| Compound | Space group | Functional | Specific heat capacity at constant volume cV (T = 298 K) [J/(g K)] |
|---|---|---|---|
| TlHg5Cl11 | C2/m | r2SCAN+rVV10 | 0.253 |
| CaNb₂O₆ | C2/m | DFT-r2SCAN | 0.526 |
| calcite-type AlBO₃ | - | DFT-r2SCAN | 0.803 |
| PaCl₅ | C2/c | r2SCAN+rVV10 | 0.343 |
| CH₃NH₃AsO₂·H₂O | P2₁ | r2SCAN+rVV10 | 0.939 |
| Ba₃CoSn₂O₉ | P3̄m1 | r2SCAN+U | 0.368 |
| ordered Mg₀.₈Zn₀.₂Se | R3m | r2SCAN+rVV10 | 0.412 |
| scheelite-type AgTcO₄ | - | DFT-r2SCAN | 0.427 |